DFT results

Crystal, System, Theory, Remark, Result
amorphous As2Se3, "one CO2 molecule, at one cell's bottleneck, centred 1.62 Å from the nearest atom of the undisturbed glass, closest contact O to Se 3.04 Å, at the transition state", r2SCAN+rVV10, a learned potential made the glass, "highest harmonic frequency of the guest (host atoms fixed) 2390 cm^-1; ω_harm of the guest (2nd highest mode, fixed host) 1340 cm^-1; rigid-host harmonic frequency ω of guest mode 3 (in descending order of frequency) 600 cm^-1; 4th highest harmonic frequency of the guest (host atoms fixed) 580 cm^-1; 5th highest harmonic frequency of the guest (host atoms fixed) 170 cm^-1; 6th highest harmonic frequency of the guest (host atoms fixed) 120 cm^-1"
a-InGaZnO4, "one Kr atom, at one cell's bottleneck, in a ring of 3 In, 3 Zn and 6 O atoms, centred 2.04 Å from the nearest atom of the undisturbed glass, closest contact Kr to O 2.64 Å, at the transition state", r2SCAN+rVV10, a learned potential made the glass; bonds of the glass change; a lower path may be missing, "highest harmonic frequency of the guest (host atoms fixed) 200 cm^-1; ω_harm of the guest (2nd highest mode, fixed host) 160 cm^-1"
porous organosilicate glass (SiCOH) with two methyl groups to three Si (modelled as Si27C18O45H54), "one NO molecule, at one cell's bottleneck, centred 2.99 Å from the nearest atom of the undisturbed glass, closest contact N to H 2.86 Å, at the transition state", r2SCAN+rVV10, "the glass is a bond-switching model; the search can miss sites where the gas takes an electron or reacts; a lower path may be missing; the top is approximate, as no saddle converged", "highest harmonic frequency of the guest (host atoms fixed) 1990 cm^-1; ω_harm of the guest (2nd highest mode, fixed host) 60 cm^-1; rigid-host harmonic frequency ω of guest mode 3 (in descending order of frequency) 50 cm^-1"
amorphous Sc2O3, "one triplet O2 molecule, at one cell's lowest site, centred 1.01 Å from the nearest atom of the undisturbed glass, closest contact O to Sc 2.21 Å, at rest", r2SCAN+rVV10, "a learned potential made the glass; bonds of the glass change; the search can miss sites where the gas takes an electron or reacts; the gas is partly an ion, which semilocal DFT favours; some of the gas's spin passes to the glass", "highest harmonic frequency of the guest (host atoms fixed) 1110 cm^-1; ω_harm of the guest (2nd highest mode, fixed host) 380 cm^-1; rigid-host harmonic frequency ω of guest mode 3 (in descending order of frequency) 340 cm^-1; 4th highest harmonic frequency of the guest (host atoms fixed) 310 cm^-1; 5th highest harmonic frequency of the guest (host atoms fixed) 290 cm^-1; 6th highest harmonic frequency of the guest (host atoms fixed) 220 cm^-1"
a-Zr2Al2O7, "one N2 molecule, at one cell's bottleneck, in a ring of 1 Al, 3 Zr and 4 O atoms, centred 1.84 Å from the nearest atom of the undisturbed glass, closest contact N to O 2.18 Å, at the transition state", r2SCAN+rVV10, "a learned potential made the glass; bonds of the glass change; for the intact gas, which may also react with the glass; the gas is partly an ion, which semilocal DFT favours; the barrier is only a lower bound for its path; a lower path may be missing", "highest harmonic frequency of the guest (host atoms fixed) 2240 cm^-1; ω_harm of the guest (2nd highest mode, fixed host) 530 cm^-1; rigid-host harmonic frequency ω of guest mode 3 (in descending order of frequency) 430 cm^-1; 4th highest harmonic frequency of the guest (host atoms fixed) 370 cm^-1; 5th highest harmonic frequency of the guest (host atoms fixed) 280 cm^-1"
a-GeSe2, "one CO2 molecule, at rest in the deepest energy well of a single cell, centered 3.14 Å from the closest atom of the undisturbed matrix, with a closest contact of 3.28 Å between C and Se", r2SCAN+rVV10, a learned potential made the glass, "highest harmonic frequency of the guest (host atoms fixed) 2390 cm^-1; ω_harm of the guest (2nd highest mode, fixed host) 1350 cm^-1; rigid-host harmonic frequency ω of guest mode 3 (in descending order of frequency) 630 cm^-1; 4th highest harmonic frequency of the guest (host atoms fixed) 610 cm^-1; 5th highest harmonic frequency of the guest (host atoms fixed) 100 cm^-1; 6th highest harmonic frequency of the guest (host atoms fixed) 80 cm^-1"
Si30B8O72 glass (a borosilicate with cation ratio B:Si = 4:15), "one triplet O2 molecule, at one cell's bottleneck, in a ring of 6 Si, 2 B and 8 O atoms, centred 2.21 Å from the nearest atom of the undisturbed glass, closest contact O to O 2.47 Å, at the transition state", r2SCAN+rVV10, the glass is a bond-switching model; the search can miss sites where the gas takes an electron or reacts, "highest harmonic frequency of the guest (host atoms fixed) 1630 cm^-1; ω_harm of the guest (2nd highest mode, fixed host) 260 cm^-1; rigid-host harmonic frequency ω of guest mode 3 (in descending order of frequency) 210 cm^-1; 4th highest harmonic frequency of the guest (host atoms fixed) 160 cm^-1; 5th highest harmonic frequency of the guest (host atoms fixed) 100 cm^-1"
a-GeS2, "one triplet O2 molecule, guest at the saddle point, in the migration bottleneck of one glass model, centred 2.51 Å from the nearest atom before gas insertion, tightest contact O to S 3.06 Å", r2SCAN+rVV10, a learned potential made the glass; the search can miss sites where the gas takes an electron or reacts, "highest harmonic frequency of the guest (host atoms fixed) 1610 cm^-1; ω_harm of the guest (2nd highest mode, fixed host) 170 cm^-1; rigid-host harmonic frequency ω of guest mode 3 (in descending order of frequency) 140 cm^-1; 4th highest harmonic frequency of the guest (host atoms fixed) 100 cm^-1; 5th highest harmonic frequency of the guest (host atoms fixed) 90 cm^-1"